First-principles data

## CdZn₂OTe₂ in Imm2
SevenNet-l3i5 (machine-learned potential) results
remark: doubtful: it relaxed to a cell whose proportions differ from the given one's by over 8%
Γ-point frequency of the computational cell's topmost phonon branch: 304.9 cm-1

## InAl₃P₃As in Amm2
MACE-MPA-0+D3(BJ) (machine-learned potential) results
Γ-point frequency of the computational cell's topmost phonon branch: 433.2 cm-1

## CsRbLi₂Br₂Cl₂ in Amm2
HSE results
Γ-point frequency of the computational cell's topmost phonon branch: 340.2 cm-1

## Sr2SiO4 in Fddd
r2SCAN+D3(BJ)-ATM results
Γ-point frequency of the computational cell's topmost phonon branch: 907.5 cm-1

## Cs₂MgZnAg₂Se₄ in C222
PET-OMAD-S+D3(BJ) (machine-learned potential) results
Γ-point frequency of the computational cell's topmost phonon branch: 316.4 cm-1

## Al₂Ga₂P₃As in Fmm2
GFN1-xTB (tight binding) results
Γ-point frequency of the computational cell's topmost phonon branch: 389.5 cm-1

## Zn2CdSe3 in Cmc21
r²SCAN results
Γ-point frequency of the computational cell's topmost phonon branch: 216.4 cm-1
mixing energy relative to CdSe and ZnSe in the P63mc structure: 2.657 meV/atom

## MgGeZn₂SO₃ in Pmm2
MACE-MPA-0 (machine-learned potential) results
Γ-point frequency of the computational cell's topmost phonon branch: 555.3 cm-1

## ordered Sr₀.₇₅Ca₀.₂₅S in Pm3̄m
HSE results
Γ-point frequency of the computational cell's topmost phonon branch: 232.6 cm-1

## LaPd₂PtAuAg in Cm
PET-MAD-S 1.6 (machine-learned potential) results
Γ-point frequency of the computational cell's topmost phonon branch: 236.4 cm-1
mixing energy relative to LaPd₂Pt₂Ag and LaPd₂Au₂Ag in the Imm2 structure: 0.103 meV/atom

## tungsten dinitride in P6̄m2
r²SCAN results
Γ-point frequency of the computational cell's topmost phonon branch: 1084 cm-1

## stannite Ag₂CoSnS₄, (100) plane strained biaxially by -1.6%
GGA-PBEsol results
Γ-point frequency of the computational cell's topmost phonon branch: 325.6 cm-1
largest atomic spin magnetic moment: 1.887 μ_B
strain energy: 1.745 meV/atom
⟨σ_∥⟩ (tension positive): -0.817 GPa

## RbNaTiO3 in Cmcm
HSE results
Γ-point frequency of the computational cell's topmost phonon branch: 827.6 cm-1

## Hf₂TiRu₃Fe₃Ge₃ in Imm2
SevenNet-0 (machine-learned potential) results
Γ-point frequency of the computational cell's topmost phonon branch: 245.2 cm-1
mixing energy relative to TiRuFeGe and HfRuFeGe in the F4̄3m structure: -10.21 meV/atom

## HfMoGa in P4/nmm
PET-OMat-S (machine-learned potential) results
Γ-point frequency of the computational cell's topmost phonon branch: 243.1 cm-1

## SrCa2In2As4 in C2/m
r²SCAN results
Γ-point frequency of the computational cell's topmost phonon branch: 225.1 cm-1
mixing energy relative to Sr₃In₂As₄ and Ca₃In₂As₄ in the C2/m structure: 5.610 meV/atom

## Na₂HgBr₂Cl₂ in Cmmm
r²SCAN results
Γ-point frequency of the computational cell's topmost phonon branch: 197.8 cm-1

## CuCdHgAs2O8 in P1
HSE results
Γ-point frequency of the computational cell's topmost phonon branch: 871.2 cm-1
largest atomic spin magnetic moment: 0.764 μ_B

## Al₂In₂N₂PAs in Cm
PET-OMat-S (machine-learned potential) results
Γ-point frequency of the computational cell's topmost phonon branch: 650.3 cm-1
mixing energy relative to In₄N₂PAs and Al₄N₂PAs in the Cm structure: 11.40 meV/atom

## LaNiGe₃ in I4mm
GGA-PBEsol results
Γ-point frequency of the computational cell's topmost phonon branch: 267.0 cm-1

## ordered Ga₀.₂Sc₀.₈N in I4̄
HSE results
Γ-point frequency of the computational cell's topmost phonon branch: 617.2 cm-1

## MnPtF₆ in R3̄, [112̄0] axis strained by +3%, remaining dimensions unchanged
GGA-PBEsol results
Γ-point frequency of the computational cell's topmost phonon branch: 545.5 cm-1
largest atomic spin magnetic moment: 3.902 μ_B
strain energy: 1.744 meV/atom
uniaxial stress (tension positive): 1.352 GPa

## Co₂CuAl₃ in C2/m
r²SCAN results
remark: doubtful
Γ-point frequency of the computational cell's topmost phonon branch: 376.3 cm-1

## Sr₂PdAlGa₂ in P6̄m2
PET-OMat-S (machine-learned potential) results
Γ-point frequency of the computational cell's topmost phonon branch: 286.8 cm-1
mixing energy relative to Sr₂PdGa₃ and Sr₂PdAl₃ in the P6̄m2 structure: -0.287 meV/atom